First-principles data

4H-SiC [P63mc], Sc on Si's site next to a vacancy of C, 4H polytype, charge -2, spin 1/2, on the hexagonal site of C and the quasi-cubic site of Si, about Cs symmetry, nucleus: Si with 4 C at 1.87 to 1.89 Å, 5.83 Å from the atom with the most spin, mean of 2 alike | PBEsol on HSE06 geometries | Voronoi spin population of the atom: 0.004 electrons
ferroelectric orthorhombic HfO2, complex formed by Al replacing Hf and F replacing O (AlHf–FO), charge +1, spin 1/2, on the O site with 3 Hf at a mean 2.10 Å, about C1 symmetry, nucleus: F with 2 Hf at 2.10 to 2.24 Å and 1 Al at 2.32 Å, part of the defect, 2.92 Å from the atom with the most spin | PBEsol on HSE06 geometries (remark: a lower, rearranged state exists; the electron may be partly the host's own) | Voronoi spin population of the atom: -0.001 electrons